First-principles data

PBEsol on HSE06 geometries predicts that Cr on Ga's site in wurtzite GaN in P63mc (charge 0, spin 3/2, about C1 symmetry, nucleus: Ga with 4 N at 1.94 to 1.95 Å, 3.21 Å from the atom with the most spin) has a nuclear quadrupole coupling constant (NQCC) of gallium-69 of -2.32 MHz and a N↑ − N↓ in the atom's Voronoi cell of 0.018 electrons.